First-principles data

We ran DFT (PBEsol) on Cs2Mg2PAs (P4mm) and found that its G_H is 17.47 GPa, its E_Hill is 41.35 GPa, its C11 is 62.83 GPa, its C12 is 7.81 GPa and its C13 is 12.58 GPa.
When KSrMg4 (F-43m) is calculated with DFT (PBEsol), the G_H is 12.44 GPa, the E_Hill is 31.47 GPa, the C11 is 36.49 GPa, the C12 is 15.20 GPa, the C44 is 13.81 GPa and the direction-averaged Drude plasma frequency is 4.088 eV.
When ordered Sc0.8In0.2N (I4/m, tetragonal) is calculated with PET-OMat-S (machine-learned potential), the G_H is 129.1 GPa, the E_Hill is 313.7 GPa, the C11 is 341.1 GPa, the C12 is 100.2 GPa, the C13 is 109.1 GPa and the C33 is 331.3 GPa.
We ran PET-OMAD-S (machine-learned potential) on ordered K0.5Na0.5AgSe (P-3m1, trigonal) and found that its G_H is 16.27 GPa, its E_Hill is 41.69 GPa, its C11 is 88.41 GPa, its C12 is 43.74 GPa, its C13 is 16.45 GPa and its C33 is 25.29 GPa.